Calculated properties

| formula | symmetry | system | functional | remark | surface energy σ [J m⁻²] | lab value |
|---|---|---|---|---|---|---|
| orthorhombic RuVO₄ (1 0 0) surface | Cmmm, no. 65 | d_slab = 9.8 Å | optB88-vdW | doubtful: it includes the strain energy of another functional's geometry | 1.30 | - |
| trigonal Ni₂GaAl₂ (112̄0) surface | P3m1, no. 156 | d_slab = 8.0 Å | SevenNet-0 (machine-learned potential) | - | 1.09 | - |
| Cd2ZnS3 | I-4m2 | (100) surface, 6.1 Å film | GGA-PBE | - | 0.40 | - |
| β-Ga2O3 | C2/m | (100) surface, 11.9 Å film | revPBE | doubtful: it includes the strain energy of another functional's geometry | 0.36 | - |
| ilmenite-type zinc metastannate (0001) surface | - | d_slab = 9.5 Å | MACE-MPA-0 (machine-learned potential) | - | 0.48 | - |
| tetragonal CsRb₄Ca₂As₃ (1 0 0) surface | I4/mmm, no. 139 | d_slab = 8.2 Å | PET-OMat-S (machine-learned potential) | - | 0.24 | - |
| rhombohedral ZnSnBi₂ (112̄0) surface | R3m, no. 160 | d_slab = 7.0 Å | GGA-PBE | - | 0.33 | - |
| MgO | Fm-3m | (110) surface, 6.0 Å film | GGA-PBE | - | 2.11 | MgO (Fm-3m): mean surface energy = 1.2 J/m² (approximate experimental value) |
| PdAuSn8 | C222 | (010) surface, 11.6 Å film | PET-OMat-S (machine-learned potential) | - | 0.30 | - |
| trigonal ordered Ge₀.₅SiSn₀.₅C (112̄0) surface | P3m1, no. 156 | d_slab = 3.5 Å | GGA-PBE | doubtful: it includes the strain energy of another functional's geometry | 0.82 | - |
| P2-NaCoO2 | P63/mmc | (11-20) surface, 7.3 Å film | vdW-DF-cx | doubtful: it includes the strain energy of another functional's geometry | 1.85 | - |
| rutile-type ruthenium oxide (0 0 1) surface | - | d_slab = 15.5 Å | GGA-PBE | doubtful: it includes the strain energy of another functional's geometry | 1.74 | - |